Calculated properties

individual Si atom on a suspended single-layer h-BN membrane with an isolated boron monovacancy; HSE06-D3(BJ) on r2SCAN+rVV10 geometries (remark: r2SCAN+rVV10 missed the one such barrier measured; partly strain, at r2SCAN+rVV10's lattice constant); transition-state energy ETS for penetration (isolated-atom reference) -9.86 eV; relative energy of the penetration transition state, pristine-sheet adatom reference -9.08 eV
one Re atom on free-standing monolayer h-BN with a four-atom hole (one N and its three neighbours) whose 6 rim atoms each carry one H; rev-vdW-DF2 on r2SCAN+rVV10 geometries (remark: the same calculation in r2SCAN+rVV10 missed its lab check); relative energy of the permeation transition state (reference: isolated atom) 0.93 eV; transition-state energy of through-layer migration, adatom on the pristine layer as reference 1.12 eV
lone Mg atom on a substrate-free pristine GaS single layer; HSE06+rVV10 on r2SCAN+rVV10 geometries (remark: the same calculation in r2SCAN+rVV10 missed its lab check; the highest hop lies on one face, not in the crossing); relative energy of the permeation transition state (reference: isolated atom) 1.28 eV
one Re atom on free-standing monolayer 1H-MoTe2 with one Te vacancy in the upper face; RPBE on r2SCAN+rVV10 geometries (remark: the same calculation in r2SCAN+rVV10 missed its lab check; the top is a crossing of two electronic states); relative energy of the permeation transition state (reference: isolated atom) -0.61 eV; transition-state energy of through-layer migration, adatom on the pristine layer as reference 0.13 eV
one Si atom on free-standing single-layer 1H-MoS2 with an opposite-face S divacancy of minimal separation; rev-vdW-DF2 on r2SCAN+rVV10 geometries (remark: r2SCAN+rVV10 missed the one such barrier measured; bonds of the sheet break open; partly strain, at r2SCAN+rVV10's lattice constant); transition-state energy ETS for penetration (isolated-atom reference) -1.38 eV
one Cs atom on free-standing monolayer InSe with one Se vacancy in the upper face; HSE06+rVV10 on r2SCAN+rVV10 geometries (remark: the same calculation in r2SCAN+rVV10 missed its lab check; may not be converged); relative energy of the permeation transition state (reference: isolated atom) 0.84 eV; transition-state energy of through-layer migration, adatom on the pristine layer as reference 2.65 eV
one Re atom on a free-standing 1H-WS2 monolayer with an S tetravacancy, two adjacent sites vacant in both the top and bottom faces; r2SCAN+rVV10 (remark: this method missed its lab check); relative energy of the permeation transition state (reference: isolated atom) -3.45 eV; saddle-point energy for Re permeation through the sheet, relative to bulk Re 4.51 eV; transition-state energy of through-layer migration, adatom on the pristine layer as reference -2.30 eV
single Cr adatom on free-standing pristine monolayer 1H-WSe2 under 6% biaxial tensile strain; rev-vdW-DF2 on r2SCAN+rVV10 geometries (remark: the same calculation in r2SCAN+rVV10 missed its lab check; the top is a crossing of two electronic states); relative energy of the permeation transition state (reference: isolated atom) -0.83 eV
lone Se atom on free-standing monolayer h-BN with a four-atom defect hole consisting of one N site and its three neighbouring sites; r2SCAN+rVV10 (remark: r2SCAN+rVV10 missed the one such barrier measured; bonds of the sheet break open; the top is no saddle, but the path's highest minimum); transition-state energy ETS for penetration (isolated-atom reference) -6.02 eV; relative energy of the penetration transition state, pristine-sheet adatom reference -5.57 eV
single Ga atom on unsupported graphene with a six-carbon hole (one ring) functionalized with F, one per rim atom on all 6 rim atoms; rev-vdW-DF2 on r2SCAN+rVV10 geometries (remark: the same calculation in r2SCAN+rVV10 missed its lab check); relative energy of the permeation transition state (reference: isolated atom) -0.48 eV; transition-state energy of through-layer migration, adatom on the pristine layer as reference 0.54 eV
one Ca atom on free-standing monolayer 1H-MoSe2 with a vacancy of one Mo and three of its Se neighbours (cut from the upper face); rev-vdW-DF2 on r2SCAN+rVV10 geometries (remark: the same calculation in r2SCAN+rVV10 missed its lab check; the saddle is unconfirmed); relative energy of the permeation transition state (reference: isolated atom) -2.80 eV; transition-state energy of through-layer migration, adatom on the pristine layer as reference -1.78 eV
single Fe adatom on suspended graphene with a tetravacancy made by removing one C atom and its three neighbours, each of its 6 edge atoms terminated by one H; r2SCAN+rVV10 (remark: this method missed its lab check); relative energy of the permeation transition state (reference: isolated atom) -1.13 eV; transition-state energy of through-layer migration, adatom on the pristine layer as reference -0.47 eV
one Se atom on free-standing graphene with a divacancy rebuilt as three pentagons and three heptagons; RPBE-D3(0) on r2SCAN+rVV10 geometries (remark: r2SCAN+rVV10 missed the one such barrier measured; bonds of the sheet break open; partly strain, at r2SCAN+rVV10's lattice constant); transition-state energy ETS for penetration (isolated-atom reference) 3.65 eV
one C atom on free-standing graphene with a divacancy whose 4 rim atoms are replaced by N and O in turn; r2SCAN+rVV10 (remark: r2SCAN+rVV10 missed the one such barrier measured; changing places with one of the sheet's atoms may be far easier); transition-state energy ETS for penetration (isolated-atom reference) -2.00 eV; relative energy of the penetration transition state, pristine-sheet adatom reference -1.00 eV
one H atom on free-standing monolayer h-BN with a Stone–Wales defect, relaxed defect has inequivalent sides, one taken as the top; r2SCAN+rVV10 (remark: r2SCAN+rVV10 missed the one such barrier measured; the atom heals the defect); transition-state energy ETS for penetration (isolated-atom reference) 0.35 eV; ETS for penetration relative to ½ H2 2.68 eV; relative energy of the penetration transition state, pristine-sheet adatom reference 0.42 eV
one zirconium atom on an unsupported 1H-phase MoSe2 monolayer with one selenium vacancy on the upper side; HSE06+rVV10 on r2SCAN+rVV10 geometries (remark: the same calculation in r2SCAN+rVV10 missed its lab check; the highest hop lies on one face, not in the crossing); relative energy of the permeation transition state (reference: isolated atom) -2.92 eV; transition-state energy of through-layer migration, adatom on the pristine layer as reference -0.35 eV